Si–Co–Si-terminated CoSi2(111) dosed from the pristine state to 8.2 adsorbed Br per nm², reaction Br(g) → Br(surface), 1.10 nm² cell | RPBE//r2SCAN+rVV10 (remark: not checked against measurements) | mean differential reaction energy over the range from zero to this coverage -2.32 eV
diamond(100)-(2×1), with one H on each dimer atom, after replacing 1.0 H per nm² by F, reaction H(surface) + HF(g) → F(surface) + H2(g), 1.01 nm² cell | rev-vdW-DF2//r2SCAN+rVV10 (remark: r2SCAN+rVV10 missed its lab check on metals) | mean differential reaction energy over the range from zero to this coverage 0.63 eV